DFT results

Within MACE-MPA-0 (machine-learned potential), ordered Hg0.2Zn0.8Te (P3m1) is found to have a heat of formation of -0.4 eV/atom.

Ba2O4Pd (Cmmm) was studied in r2SCAN+D3(BJ), where its heat of formation equals -1.8 eV/atom.

Pb5SeTe4 (C2/m) was studied in r2SCAN+rVV10 (remark: doubtful: it includes the strain energy of another functional's geometry), where its heat of formation equals -0.5 eV/atom.

GaIrRhZn (F-43m) was studied in DFT (PBEsol), where its heat of formation equals -0.5 eV/atom.

Br6CsLi2Sc (R-3) was studied in optB88-vdW, where its heat of formation equals -2.2 eV/atom.

Within r2SCAN meta-GGA, InGaScAsS3 (Cm) is found to have a heat of formation of -1.0 eV/atom.

Within DFT (PBEsol), BaPtZn (P-6m2) is found to have a heat of formation of -0.6 eV/atom.

Within r2SCAN+SOC, ordered In0.5Ga0.5Bi (I-42d) (remark: doubtful: it includes the strain energy of another functional's geometry) is found to have a heat of formation of 0.0 eV/atom.

Au2CuZn3 (P4/mmm) was studied in HSE06 hybrid DFT, where its heat of formation equals -0.2 eV/atom.

Within PET-OMat-S (machine-learned potential), IPSr2 (P-3m1) is found to have a heat of formation of -1.4 eV/atom.

Within rSCAN, CaGe2Ir2 (I4/mmm) is found to have a heat of formation of -0.5 eV/atom.

Within MACE-MPA-0+D3(BJ) (machine-learned potential), Al2GaLuO6 (R3m) is found to have a heat of formation of -3.0 eV/atom.

CNV2W2 (I-4m2) was studied in r2SCAN meta-GGA, where its heat of formation equals -0.4 eV/atom.

Within r2SCAN meta-GGA, LaAg4 (I4/mmm) is found to have a heat of formation of -0.2 eV/atom.

ordered Ba3Mg0.5Zn0.5O4 (R32) was studied in DFT-LDA, where its heat of formation equals -2.6 eV/atom.

Within DFT (PBEsol), Cu3O2Rb (P-3m1) is found to have a heat of formation of -0.7 eV/atom.